Simulation summary

We ran PET-OMat-S (machine-learned potential) on hexagonal CoNi₄Pd₅ (space group P-6m2) and found that its lowest Γ-point phonon frequency excluding acoustic modes (imaginary reported as negative) is 32.66 cm⁻¹.